| Crystal | Symmetry | Functional | Remark | Formation enthalpy [eV per atom] |
|---|---|---|---|---|
| AlAs₅GaIn₄P | Cm | SevenNet-l3i5 (machine-learned potential) | - | -0.30 |
| CrSi2-type Ge₂Ta | - | GGA-PBE | doubtful: it includes the strain energy of another functional's geometry | -0.21 |